First-principles data

Task: estimate the HSE06 result for F in an interstitial position in alpha-quartz O2Si (space group P3221) (charge 0, spin 1/2, about C1 symmetry, nucleus: F with 1 Si at 1.62 Å, part of the defect, 3.64 Å from the atom with the most spin) (remark: in a test radical the isotropic part was over 25% off the all-electron value).
Answer: isotropic ¹⁹F hyperfine coupling a -0.68 MHz and axial ¹⁹F hyperfine coupling b (A∥ = a + 2b) 7.59 MHz

Task: estimate the transition-state theory on ωB97M(2)//PBE0-D3(BJ) result for the gas-phase reaction RuCp2 + HF → RuCpF + CpH (remark: not checked against measurements; the saddle lies below the separated products; the barrier from the reactants' complex may be much higher).
Answer: log10 of the rate per molecule in s⁻¹ under 100 Pa of the co-reactant (200 °C) -20.7, log10 of the rate per molecule in s⁻¹ under 100 Pa of the co-reactant (300 °C) -15.3 and log10 of the rate per molecule in s⁻¹ under 100 Pa of the co-reactant (400 °C) -11.6

Task: estimate the HSE06 + one-dimensional multiphonon theory result for a F substitutional on C in 4H-CSi (C(k) site, total magnetization 0 μ_B (q = +1) and 1 μ_B (q = 0)) (remark: from an extrapolated curve; near or past the s-wave limit, so it only shows fast capture; such values missed their lab check badly, and real capture can be far faster).
Answer: direct multiphonon capture cross-section at 300 K (electron capture at charge +1) 4.4e-13 cm², direct multiphonon capture cross-section at 150 K (electron capture at charge +1) 9.5e-13 cm², direct multiphonon capture cross-section at 450 K (electron capture at charge +1) 2.7e-13 cm², direct multiphonon capture coefficient at 300 K (electron capture at charge +1) 8.7e-06 cm³/s and activation energy of the capture cross-section near 300 K (electron capture at charge +1) -0.03 eV

Task: estimate the ωB97M-V//ωB97X-D3(BJ) result for the exchange reaction Rh(CH2CHCH2)(CO)2(g) + SiH2Cl2(g) → RhCl(CO)2(g) + SiH2ClCH2CHCH2(g) (remark: not checked against measurements).
Answer: transition-state enthalpy at 298 K (relative to the separated reactants, singlet path, step 2 of 2) 92.4 kJ/mol